DFT results

* ordered Zr0.5Ti0.5O2, (100) surface slab, about 8 Å thick, with Se for the outermost O: HSE06 calculated smallest direct gap 3.830 eV